With PBEsol + dilute-defect thermodynamics with r²SCAN vibrations, we obtain for a Mo interstitial (Mo_i) in MoSi2 (molybdenum disilicide) in I4/mmm (interstitial void site, not a split interstitial, lowest-energy configuration found) (remark: not checked against measurements; may not be converged with the cell's size) a lg c_d at thermal equilibrium, 400 °C, stoichiometric material, c_d per lattice site of -67.9, a log10 c_eq (per lattice site) at 400 °C, Mo-rich by 0.2 at.% of -47.7 and a log10 c_eq (per lattice site) at 400 °C, Si-rich by 0.2 at.% of -82.4.